## Ru growth on Ru(10-15) by thermal ALD with sequential pulses of Ru(DMPD)(EtCp) (DER) and HCOOH, doses: 10 Pa for 2 s then 100 Pa for 10 s, with 5 s purges, dmpd: 2,4-dimethylpentadienyl
a mean-field microkinetic model on optB88-vdW//rev-vdW-DF2 (worse than guessing on published processes) results
remark: this model missed its lab check; every site acts as a step edge in the model; the precursor already loosens a ligand as it lands; the model has no sink for the precursor's carbon, so any that stays limits growth; no sign that the precursor is stable
maximum deposition temperature within the ALD window, scanned from 50 to 400 °C: 400 °C